compound & space group & case & theory & remark & result \\
\hline
Sc6Ge2PS3 & P-1 & I_{S} defect (site 2 of 2), on 1 of 9 sublattice sites & r2SCAN & - & density of states N(E) averaged over approximately EF ± 0.4 eV 0.267 states/eV per atom \\
Mo5Pt4 & I4/mmm & - & HISS & - & computed bandgap energy 0.00 eV \\
TiSnS4 & I-4 & In substituting for Ti, 1 in 5 & PBEsol & - & substitution energy E_sub 3.04 eV \\
V-Mo-Fe compound V2MoFe & P4/mmm & C_{i}^{0} defect, 32-atom host supercell & HSE06 & doubtful: the average over energy may be far from the value at the Fermi level itself, and can even change the other way & density of states N(E) averaged over approximately EF ± 0.4 eV 0.335 states/eV per atom \\
Ru-Co-Ni-Al compound Ru2CoNi2Al5 & P4/mmm & - & SevenNet-l3i5 (machine-learned potential) & - & bulk modulus B 188 GPa \\
Mo-Co-Ni compound MoCoNi2 & I4/mmm & (100) surface plane, slab thickness = 3.5 Å & r2SCAN & - & nearest-neighbor distance averaged over all atoms 2.340 Å; geometric slab thickness excluding atomic radii 1.657 Å; shortest interatomic distance d_min 2.271 Å \\
Si3CGe2 & Cm & v_{Si}^{0} defect (site 2 of 3), 36-atom simulation cell, with respect to the elemental phases & PBEsol & - & E_f 2.74 eV \\
Ga8PAs7 & I-42m & Pb substituting for Ga (next to 3 As and 1 P), 1 in 16 & r2SCAN & - & unit cell dimension a 5.699 Å; c lattice constant 22.75 Å; average bond length at the dopant site (4 nearest neighbors) 2.713 Å; atomic volume change ΔΩ/Ω0 3.044 % \\
ordered Hg0.5Zn0.5S0.75Se0.25 & Cm & (010) surface plane, slab thickness = 10.0 Å & HSE06 & - & γ_surf 0.24 J/m^2 \\
MoSSe & Pnnm & - & LDA & doubtful: it includes the strain energy of another functional's geometry & E_f -0.91 eV atom⁻¹ \\
Mg-Y-Au compound MgYAu2 & P4/mmm & - & OFR2 & - & average volume per atom 19.9 Å³/atom \\
CaZrP2 & R3m & (11-20) surface, 7.6 Å film & r2SCAN & - & computed lowest direct band-gap energy E_dir 0.492 eV \\
KB2TaO6 & Pmn21 & v_{O}^{0} defect (site 3 of 4), 40-atom simulation cell, with respect to the elemental phases & HSE06 & doubtful: it includes the strain energy of another functional's geometry & E_f 5.90 eV \\
Sc-Ag-Zn compound ScAg3Zn2 & P63/mmc & (10-10) surface plane, slab thickness = 7.7 Å & HSE06 & - & density of states N(E) averaged over approximately EF ± 0.2 eV 0.438 states/eV per atom \\
Ta-Pd-Cu compound TaPd2Cu & I4/mmm & - & EAM (force field) & doubtful: it relaxed to a cell whose proportions differ from the given one's by over 8% & average volume per atom 14.8 Å³/atom \\
TiMnRuSn & F-43m & (110) surface, 4.3 Å film & r2SCAN & doubtful & workfunction 4.18 eV \\